First-principles data

When the (112) surface of BaPtSn3 in I4mm is calculated with RPBE (remark: on the Pt side of (112), C next to Pt, O to Ba and Sn), the RPBE energy barrier for CO2 dissociation from the molecularly adsorbed state is 1.29 eV, the activation barrier Ea for dissociating gaseous CO2 on the surface, calculated with the RPBE functional is 1.147 eV, the RPBE dissociative adsorption energy of CO2 (adjacent fragments) is 0.09 eV and the transition-state energy ETS for dissociative adsorption of CO2 with the RPBE functional is 1.15 eV.
We ran RPBE on K2SiAs2 (010) in Ibam (remark: on (010), C next to Si, O to K and Si) and found that its RPBE energy barrier for CO2 dissociation from the molecularly adsorbed state is 1.40 eV, its activation barrier Ea for dissociating gaseous CO2 on the surface, calculated with the RPBE functional is 0.966 eV, its RPBE dissociative adsorption energy of CO2 (adjacent fragments) is 0.95 eV and its transition-state energy ETS for dissociative adsorption of CO2 with the RPBE functional is 0.97 eV.
When Tm2Rh3Ge5 (001) in C2/c is calculated with RPBE (remark: on (001), C next to Rh and Tm, O to Ge and Tm), the RPBE energy barrier for CO2 dissociation from the molecularly adsorbed state is 0.99 eV, the activation barrier Ea for dissociating gaseous CO2 on the surface, calculated with the RPBE functional is 0.663 eV and the transition-state energy ETS for dissociative adsorption of CO2 with the RPBE functional is 0.66 eV.
We ran RPBE on the (110) surface of Zr6Ni16Ge7 in Fm-3m (remark: on the Zr2Ni8Ge3 side of (110), next to Ni and Zr) and found that its RPBE energy barrier for CO2 dissociation from the molecularly adsorbed state is 0.12 eV.